Simulation summary

r2SCAN+rVV10 predicts that trigonal GeAsTe3 (0001) [P-31m] (terminated by 3 Te over Ge) has an outer atoms move out from slab middle (Te) of 0.01 Å. r2SCAN gives tetragonal Sr2ZrTiO6 (100) [I4/m] (terminated by O over O and Sr2ZrTiO2) an outer atoms move out from slab middle (O) of -0.20 Å. r2SCAN predicts that trigonal Na2GeTeO6 (11-24) [P-31c] (terminated by NaO over GeTeO4) has an outer atoms move out from slab middle (Na) of 0.27 Å and an outer atoms move out from slab middle (O) of 0.27 Å. r2SCAN+rVV10 gives the (021) surface of Ta2NiSe5 [Cmcm] (ending in Se over Se, Ta, Ni and Se) an outer atoms move out from slab middle (Se) of -0.20 Å. r2SCAN predicts that trigonal Pt3CuAg2 (10-11) [P-3m1] (terminated by a half layer of Pt over Ag, Pt and Cu) has an outer atoms move out from slab middle (Pt) of -0.23 Å. r2SCAN gives monoclinic RbLiF2 (001) [C2/c] (terminated by Rb over F) an outer atoms move out from slab middle (Rb) of -0.11 Å. r2SCAN+rVV10 gives the (111) surface of UH8C14O6 [C2/m] (ending in O over H) an outer atoms move out from slab middle (O) of -0.40 Å. r2SCAN predicts that the (010) surface of AgAsSeS [Pm] (ending in half a plane of AgSe over AsS) has an outer atoms move out from slab middle (Ag) of -1.12 Å and an outer atoms move out from slab middle (Se) of -0.09 Å.